Simulation summary

BLYP gives Cd2S3Sn2Te (space group Pmmm) (cell parameters taken from Pb2Sn2S3Te) a D(E) averaged from about 0.2 eV below to about 0.2 eV above EF of 0.195 states/eV per atom.
revPBE gives ordered AuCl0.5Br0.5 (space group Amm2) a D(E) averaged from about 0.2 eV below to about 0.2 eV above EF of 0.184 states/eV per atom and a mean Fermi velocity ⟨vF⟩ of 3.566 10⁵ m/s.
GGA-PBEsol predicts that C3NbTa2 (space group P-62m) (cell parameters taken from Ta2NbN3) has a D(E) averaged from about 0.2 eV below to about 0.2 eV above EF of 0.612 states/eV per atom.
GGA-PBEsol gives FeCo2NiB2 (space group Cm) (+2% biaxial strain in the (010) plane) (remark: doubtful: the average over energy may be far from the value at the Fermi level itself, and can even change the other way) a D(E) averaged from about 0.2 eV below to about 0.2 eV above EF of 1.109 states/eV per atom.
GGA-PBE predicts that ordered NiGe0.5Si0.5 (space group Pmn21) has a D(E) averaged from about 0.2 eV below to about 0.2 eV above EF of 0.278 states/eV per atom.
PBE+SOC predicts that BiCdSbSn (space group R3m) has a D(E) averaged from about 0.2 eV below to about 0.2 eV above EF of 0.146 states/eV per atom.
r²SCAN gives copper indium selenide (space group I41/amd) a D(E) averaged from about 0.2 eV below to about 0.2 eV above EF of 0.427 states/eV per atom and a ΔE relative to I-42d of 208.3 meV atom⁻¹.
GGA-PBE gives PbHg3SeTe3 (space group P4/mmm) (on the lattice of CdHg3SeTe3) (remark: doubtful) a D(E) averaged from about 0.2 eV below to about 0.2 eV above EF of 0.407 states/eV per atom.
r²SCAN predicts that Li2F3 (space group R-3c) has a D(E) averaged from about 0.2 eV below to about 0.2 eV above EF of 1.225 states/eV per atom.
vdW-DF-cx gives C4HfTa3 (space group Pm-3m) (remark: doubtful) a D(E) averaged from about 0.2 eV below to about 0.2 eV above EF of 0.280 states/eV per atom.
GGA-PBE predicts that CoSiTi (space group P-62m) has a D(E) averaged from about 0.2 eV below to about 0.2 eV above EF of 0.714 states/eV per atom.
GGA-PBE predicts that hexagonal BaSe3V ((0001)-plane biaxial strain: -1%) has a D(E) averaged from about 0.2 eV below to about 0.2 eV above EF of 0.724 states/eV per atom, a spin polarization near the Fermi level of 64.90 %, a largest single-site spin moment (m_max) of 1.108 Bohr magnetons, an E_strained − E_unstrained of 1.201 meV atom⁻¹ and a ⟨σ∥⟩ (tension positive) of -0.776 GPa.